Task: estimate the HSE06 result for SnAuZr₆ (space group Pm-3, cubic) (remark: doubtful: it includes the strain energy of another functional's geometry).
Answer: ΔHf -0.38 eV/atom

Q: What does PET-OMat-S (machine-learned potential) give for InPt₄Sc₅ (space group P4/mmm, tetragonal)?
A: The ΔHf is -1.07 eV/atom.

Q: What does vdW-DF2 give for W₂CaO₆ (space group P-31m, trigonal) (remark: doubtful: it relaxed to a cell whose proportions differ from the given one's by over 8%)?
A: The ΔHf is -2.62 eV/atom.

Q: What does HSE06 give for Ga₄N₃P (space group Amm2, orthorhombic) (remark: doubtful: it includes the strain energy of another functional's geometry)?
A: The ΔHf is -0.32 eV/atom.

Task: estimate the r2SCAN result for SnSc₂ (space group P4/nmm, tetragonal).
Answer: ΔHf -0.67 eV/atom

Q: What does PBEsol give for Hf3Ni4Si4 (space group Immm)?
A: The ΔHf is -0.93 eV/atom.

Task: estimate the r2SCAN result for Pt₇GeSi₆ (space group P4/mmm, tetragonal) (remark: doubtful: it includes the strain energy of another functional's geometry).
Answer: ΔHf -0.15 eV/atom

Task: estimate the LDA result for TiMoCo6 (space group Fm-3m).
Answer: ΔHf -0.27 eV/atom

Q: What does TM give for ZrCuSn (space group Pnma)?
A: The ΔHf is -0.52 eV/atom.

Q: What does PBEsol give for Co₂Pt₃Fe₂ (space group C2/m, monoclinic)?
A: The ΔHf is -0.07 eV/atom.

Task: estimate the SevenNet-0 (machine-learned potential) result for NiCoFe₂ (space group P4/mmm, tetragonal).
Answer: ΔHf -0.04 eV/atom

Task: estimate the MACE-MPA-0 (machine-learned potential) result for Pb₅Mg₃S₈ (space group R3m, rhombohedral).
Answer: ΔHf -0.73 eV/atom

Task: estimate the r2SCAN+D3(BJ) result for TiMo₃S₇Te (space group Pm, monoclinic).
Answer: ΔHf -1.00 eV/atom

Task: estimate the PBEsol result for Ag₂YMg (space group P6₃/mmc, hexagonal).
Answer: ΔHf -0.32 eV/atom

Task: estimate the r2SCAN result for Bi₃Sc₄S (space group Cmmm, orthorhombic).
Answer: ΔHf -1.09 eV/atom

Q: What does PBEsol give for Sn₄Co (space group Ccce, orthorhombic)?
A: The ΔHf is -0.12 eV/atom.

Q: What does r2SCAN+rVV10 give for Sn₃Cl₂Br₄ (space group P-3m1, trigonal)?
A: The ΔHf is -1.03 eV/atom.

Task: estimate the r2SCAN result for Bi₂Ba₂O₅ (space group Ima2, orthorhombic).
Answer: ΔHf -2.03 eV/atom

Task: estimate the LDA result for ScAsO₃ (space group R3m, rhombohedral).
Answer: ΔHf -2.63 eV/atom

Q: What does PBEsol+D3 give for SrLaO₂Br (space group I4mm, tetragonal) (remark: doubtful: it includes the strain energy of another functional's geometry)?
A: The ΔHf is -3.02 eV/atom.

Task: estimate the LDA result for C₂H₁₀N₂Se₅ (space group P2₁2₁2, orthorhombic) (remark: doubtful: it includes the strain energy of another functional's geometry).
Answer: ΔHf -0.13 eV/atom

Q: What does MACE-MPA-0 (machine-learned potential) give for NbRh2Zn (space group Fm-3m)?
A: The ΔHf is -0.48 eV/atom.

Task: estimate the r2SCAN result for ScCuS2O8 (space group C2/m).
Answer: ΔHf -1.90 eV/atom

Q: What does PBEsol give for Li5AgS4 (space group C2/m)?
A: The ΔHf is -0.92 eV/atom.